RhTe2 (Pa-3); rVV10 (remark: doubtful: it includes the strain energy of another functional's geometry); formation energy from the elements -0.31 eV/atom
γ-titanium aluminide (P4/mmm), (101) slab, thickness t = 9.2 Å; DFT-LDA; electronic DOS in a window of about ±0.2 eV centered on the Fermi energy 1.253 states/eV per atom